Calculations on the N-N pair (N$_{\mathrm{O}}$–N$_{\mathrm{O}}$) in hexagonal GeO$_{2}$ (charge +1, spin 1/2, about C1 symmetry, nucleus: Ge with 3 O at 1.71 to 1.74 Å and 1 N at 1.92 Å, 2.72 Å from the atom with the most spin) with HSE06 yield a quadrupole coupling eQVzz/h of ⁷³Ge of -37.2 MHz, a field-gradient asymmetry η of 0.11, a net spin on the atom (in its Voronoi cell) of 0.002 electrons, a net s spin on the atom (in its PAW sphere) of -0.002 electrons, a net p spin on the atom (in its PAW sphere) of -0.004 electrons and a net d spin on the atom (in its PAW sphere) of 0.003 electrons.